Calculated properties

1. tetragonal MnMg30BaO32 (P4/mmm): r2SCAN+U energy above hull 90 meV/atom, density 3.79 g/cm³
2. Cs3CeAc2Te6 (C2/m): r2SCAN+rVV10 electron mass (along a) 22 m_e, electron mass (along b) 22 m_e
3. W3NiIr4 (I4/mmm): r2SCAN unscreened plasma energy of free electrons 4.29 eV, least unscreened plasma energy over polarisations 2.92 eV, sunlight absorbed by an opaque piece 36 %, daylight through a 10 nm film 11 %, width of hyperbolic range 0.00 eV, mean interband ε2 from 800 to 2500 nm 56
4. TaNb6V (Cmmm): r2SCAN largest spin moment within a sphere 1.63 μB